Computed values

Within HSE06 on r2SCAN geometries, an O atom (bonded to 3 In; 3.66 Å from the defect) at interstitial H (charge +1; as a hydroxyl; nearest metals In at 2.6 Å, In at 2.8 Å, In at 2.8 Å, Ga at 3.3 Å and In at 3.6 Å) in amorphous In-Ga oxide (In:Ga = 2:1) (remark: such values missed their lab check; a learned potential made the glass; the sign means little, as η is near 1) is found to have a ¹⁷O quadrupole coupling constant (C_Q) of 3.43 MHz. An O atom (bonded to 2 In and 1 Ga; 2.87 Å from the defect) at an O vacancy with one H 2.6 Å away (charge -1; as H on metal; the missing O was bonded to 2 In and 1 Ga; the metals nearest to the vacant site are Ga at 1.6 Å, In at 1.9 Å, In at 2.0 Å, Ga at 3.6 Å and In at 3.7 Å) in amorphous In-Ga oxide (In:Ga = 1:1) was studied in DFT (r2SCAN) (remark: such values missed their lab check; a learned potential made the glass; metals trap two of the electrons, and in HSE06 such forms are almost never as stable as charge +1), where its ¹⁷O quadrupole coupling constant (C_Q) equals 4.68 MHz and its asymmetry parameter η of the electric field gradient tensor equals 0.50. Within LAK on r2SCAN geometries, an O atom (bonded to 2 In and 1 Ga; to 3 In and 1 Ga without the defect; 1.75 Å from the defect) at an O vacancy (charge +2; the missing O was bonded to 3 In; nearest metals In at 2.1 Å, In at 2.2 Å, In at 2.4 Å, Ga at 3.2 Å and In at 3.3 Å) in InGaZnO4 with an amorphous structure (remark: such values missed their lab check; a learned potential made the glass; the sign means little, as η is near 1) is found to have a ¹⁷O quadrupole coupling constant (C_Q) of -2.54 MHz. Within DFT (r2SCAN), an O atom (bonded to 4 Zn; 2.82 Å from the defect) (the higher in coupling of 2 such) at interstitial H (charge -1; as H on metal; nearest metals Zn at 1.8 Å, In at 2.0 Å, Zn at 2.8 Å, Zn at 3.0 Å and In at 3.0 Å) in non-crystalline In-Zn oxide of metal composition In:Zn = 1:2 (remark: such values missed their lab check; a learned potential made the glass; usually not the lowest form at this charge) is found to have a ¹⁷O quadrupole coupling constant (C_Q) of 2.18 MHz and an asymmetry parameter η of the electric field gradient tensor of 0.18. An O atom (neighbours Zn at 2.12 Å (which has 5 O), In at 2.13 Å (5 O), In at 2.14 Å (5 O), In at 2.21 Å (5 O); 2.67 Å from the defect) at interstitial H (charge -1; as H on metal; nearest metals In at 1.9 Å, In at 1.9 Å, In at 3.2 Å, In at 3.2 Å and In at 3.5 Å) in non-crystalline In-Zn oxide of metal composition In:Zn = 5:1 was studied in DFT (r2SCAN) (remark: such values missed their lab check; a learned potential made the glass; usually not the lowest form at this charge; includes a lasting rearrangement of the glass), where its ¹⁷O quadrupole coupling constant (C_Q) equals 2.82 MHz and its asymmetry parameter η of the electric field gradient tensor equals 0.49. An O atom (bonded to 1 In, 2 Ga and 1 Zn; 3.05 Å from the defect) at an O vacancy holding one H (charge -1; as H on metal; the missing O was bonded to 1 In, 1 Ga and 2 Zn; nearest metals Zn at 1.8 Å, Zn at 1.9 Å, Ga at 2.1 Å, In at 2.4 Å and In at 3.4 Å) in non-crystalline In–Ga–Zn oxide with [In]:[Ga]:[Zn] = 2:3:1 was studied in LAK on r2SCAN geometries (remark: such values missed their lab check; a learned potential made the glass; metals trap two of the electrons, and in HSE06 such forms are almost never as stable as charge +1), where its ¹⁷O quadrupole coupling constant (C_Q) equals 4.13 MHz. Within HSE06 on r2SCAN geometries, an O atom (bonded to 3 Ga; 2.72 Å from the defect) at an O vacancy (charge 0; the missing O was bonded to 3 Ga; nearest metals Ga at 1.5 Å, Ga at 1.7 Å, Ga at 2.9 Å, Ga at 3.0 Å and Zn at 3.5 Å) in non-crystalline Ga-Zn oxide of metal composition Ga:Zn = 5:1 (remark: such values missed their lab check; a learned potential made the glass) is found to have a ¹⁷O quadrupole coupling constant (C_Q) of 6.48 MHz. Within DFT (r2SCAN), an O atom (bonded to 2 Ga and 1 Zn; to 2 Ga and 2 Zn without the defect; 2.99 Å from the defect) at an O vacancy holding one H (charge +1; as H on metal; the missing O was bonded to 2 Ga and 2 Zn; nearest metals Ga at 1.7 Å, Ga at 2.2 Å, Zn at 2.5 Å, Zn at 2.5 Å and Zn at 2.9 Å) in non-crystalline Ga-Zn oxide of metal composition Ga:Zn = 2:1 (remark: such values missed their lab check; a learned potential made the glass) is found to have a ¹⁷O quadrupole coupling constant (C_Q) of 3.22 MHz and an asymmetry parameter η of the electric field gradient tensor of 0.50. An O atom (bonded to 2 In and 2 Zn at 1.97 to 2.23 Å) in non-crystalline In–Ga–Zn oxide with [In]:[Ga]:[Zn] = 2:1:3 (defect-free, quenched sample 5) was studied in r2SCAN with semicore states (remark: such values missed their lab check; a learned potential made the glass; the sign means little, as η is near 1), where its ¹⁷O quadrupole coupling constant (C_Q) equals -1.07 MHz. Within HSE06 on r2SCAN geometries, an O atom (bonded to 2 Ga and 1 Zn; 3.84 Å from the defect) at interstitial H (charge -1; as a hydroxyl; nearest metals Zn at 2.5 Å, Zn at 2.5 Å, Zn at 3.3 Å, Zn at 3.4 Å and Zn at 3.6 Å) in amorphous Ga-Zn oxide (Ga:Zn = 1:5) (remark: such values missed their lab check; a learned potential made the glass; it may ionize in a larger cell; metals trap two of the electrons, and in HSE06 such forms are almost never as stable as charge +1) is found to have a ¹⁷O quadrupole coupling constant (C_Q) of 4.78 MHz. An O atom (bonded to 1 In and 2 Ga; 3.09 Å from the defect) at an O vacancy holding one H (charge -1; as H on metal; the missing O was bonded to 2 In and 1 Ga; nearest metals In at 1.6 Å, Ga at 1.8 Å, In at 2.5 Å, Ga at 3.1 Å and Ga at 3.3 Å) in non-crystalline In-Ga oxide of metal composition In:Ga = 1:2 was studied in HSE06 on r2SCAN geometries (remark: such values missed their lab check; a learned potential made the glass; metals trap two of the electrons, and in HSE06 such forms are almost never as stable as charge +1), where its ¹⁷O quadrupole coupling constant (C_Q) equals 4.65 MHz. Within LAK on r2SCAN geometries, an O atom (bonded to 1 In and 3 Zn at 1.95 to 2.29 Å) in non-crystalline In–Ga–Zn oxide with [In]:[Ga]:[Zn] = 5:1:6 (defect-free, quenched sample 5) (remark: such values missed their lab check; a learned potential made the glass) is found to have a ¹⁷O quadrupole coupling constant (C_Q) of 3.54 MHz. Within LAK on r2SCAN geometries, an O atom (neighbours Ga at 1.81 Å (which has 4 O), Zn at 1.92 Å (4 O), Zn at 2.01 Å (4 O); 3.58 Å from the defect) at an O vacancy holding one H (charge -1; as H on metal; the missing O was bonded to 2 Ga and 2 Zn; nearest metals Ga at 1.7 Å, Zn at 2.1 Å, Ga at 2.3 Å, Zn at 2.4 Å and Zn at 2.8 Å) in non-crystalline Ga-Zn oxide of metal composition Ga:Zn = 1:1 (remark: such values missed their lab check; a learned potential made the glass; it may ionize in a larger cell; metals trap two of the electrons) is found to have a ¹⁷O quadrupole coupling constant (C_Q) of 5.20 MHz and an asymmetry parameter η of the electric field gradient tensor of 0.25. Within LAK on r2SCAN geometries, an O atom (bonded to 3 Ga at 1.86 to 1.99 Å) in non-crystalline In–Ga–Zn oxide with [In]:[Ga]:[Zn] = 1:4:1 (defect-free, quenched sample 7) (remark: such values missed their lab check; a learned potential made the glass) is found to have a ¹⁷O quadrupole coupling constant (C_Q) of 5.50 MHz. An O atom (bonded to 3 Zn; 2.80 Å from the defect) at interstitial H (charge -1; as a hydroxyl; nearest metals Zn at 2.4 Å, Zn at 2.5 Å, Ga at 2.6 Å, Zn at 2.7 Å and Ga at 3.2 Å) in amorphous Ga-Zn oxide (Ga:Zn = 1:2) was studied in LAK on r2SCAN geometries (remark: such values missed their lab check; a learned potential made the glass; the structure isn't a minimum in HSE06; metals trap two of the electrons, and in HSE06 such forms are almost never as stable as charge +1; includes a lasting rearrangement of the glass), where its ¹⁷O quadrupole coupling constant (C_Q) equals 3.93 MHz. Within r2SCAN with semicore states, an O atom (bonded to 4 In at 2.08 to 2.37 Å) in non-crystalline In-Zn oxide of metal composition In:Zn = 2:1 (defect-free, quenched sample 3) (remark: such values missed their lab check; a learned potential made the glass) is found to have a ¹⁷O quadrupole coupling constant (C_Q) of -2.35 MHz. Within DFT (r2SCAN), an O atom (bonded to 2 In, 1 Ga and 1 Zn; 3.57 Å from the defect) at an O vacancy holding one H (charge +1; as H on metal; the missing O was bonded to 2 In, 1 Ga and 1 Zn; nearest metals Ga at 1.8 Å, Zn at 2.1 Å, In at 2.2 Å, In at 2.5 Å and In at 3.4 Å) in non-crystalline In–Ga–Zn oxide with [In]:[Ga]:[Zn] = 3:2:1 (remark: such values missed their lab check; a learned potential made the glass) is found to have a ¹⁷O quadrupole coupling constant (C_Q) of 2.63 MHz and an asymmetry parameter η of the electric field gradient tensor of 0.34. An O atom (bonded to 3 In at 2.12 to 2.16 Å) in non-crystalline In-Zn oxide of metal composition In:Zn = 1:1 (defect-free, quenched sample 7) was studied in LAK on r2SCAN geometries (remark: such values missed their lab check; a learned potential made the glass), where its ¹⁷O quadrupole coupling constant (C_Q) equals 4.25 MHz. Within HSE06 on r2SCAN geometries, an O atom (bonded to 3 In; 2.99 Å from the defect) at an O vacancy holding one H (charge +1; as H on metal; the missing O was bonded to 3 In; nearest metals In at 2.1 Å, In at 2.3 Å, In at 2.5 Å, In at 3.1 Å and In at 3.2 Å) in non-crystalline In–Ga–Zn oxide with [In]:[Ga]:[Zn] = 4:1:1 (remark: such values missed their lab check; a learned potential made the glass) is found to have a ¹⁷O quadrupole coupling constant (C_Q) of 4.51 MHz. Within r2SCAN with semicore states, an O atom (bonded to 1 In and 3 Zn at 1.98 to 2.44 Å) in non-crystalline In-Zn oxide of metal composition In:Zn = 1:5 (defect-free, quenched sample 6) (remark: such values missed their lab check; a learned potential made the glass; the sign means little, as η is near 1) is found to have a ¹⁷O quadrupole coupling constant (C_Q) of 2.37 MHz. An O atom (bonded to 3 In and 1 Zn; 4.00 Å from the defect) at an O vacancy (charge 0; the missing O was bonded to 1 In and 2 Ga; nearest metals In at 1.6 Å, Ga at 1.7 Å, Ga at 2.2 Å, Zn at 3.4 Å and Zn at 3.5 Å) in non-crystalline In–Ga–Zn oxide with [In]:[Ga]:[Zn] = 2:1:1 was studied in LAK on r2SCAN geometries (remark: such values missed their lab check; a learned potential made the glass), where its ¹⁷O quadrupole coupling constant (C_Q) equals -2.52 MHz. Within DFT (r2SCAN), an O atom (bonded to 3 In and 1 Zn; to 3 In without the defect; 2.98 Å from the defect) at an O vacancy holding one H (charge -1; as H on metal; the missing O was bonded to 2 In and 2 Zn; nearest metals In at 1.6 Å, In at 2.0 Å, Zn at 2.1 Å, Zn at 3.2 Å and Zn at 3.5 Å) in non-crystalline In–Ga–Zn oxide with [In]:[Ga]:[Zn] = 5:1:3 (remark: such values missed their lab check; a learned potential made the glass; metals trap two of the electrons, and in HSE06 such forms are almost never as stable as charge +1) is found to have a ¹⁷O quadrupole coupling constant (C_Q) of 3.31 MHz and an asymmetry parameter η of the electric field gradient tensor of 0.42. Within HSE06 on r2SCAN geometries, an O atom (bonded to 4 In; 3.97 Å from the defect) at an O vacancy (charge +2; the missing O was bonded to 4 In; nearest metals In at 2.2 Å, In at 2.4 Å, In at 2.5 Å, In at 2.8 Å and Zn at 3.3 Å) in non-crystalline In–Ga–Zn oxide with [In]:[Ga]:[Zn] = 3:1:1 (remark: such values missed their lab check; a learned potential made the glass; includes a lasting rearrangement of the glass) is found to have a ¹⁷O quadrupole coupling constant (C_Q) of -2.07 MHz. An O atom (bonded to 3 Ga; 3.68 Å from the defect) at interstitial H (charge -1; as a hydroxyl; nearest metals Ga at 2.3 Å, Ga at 2.6 Å, In at 2.7 Å, Ga at 2.8 Å and Ga at 3.1 Å) in non-crystalline In-Ga oxide of metal composition In:Ga = 1:5 was studied in HSE06 on r2SCAN geometries (remark: such values missed their lab check; a learned potential made the glass; metals trap two of the electrons, and in HSE06 such forms are almost never as stable as charge +1), where its ¹⁷O quadrupole coupling constant (C_Q) equals 5.32 MHz.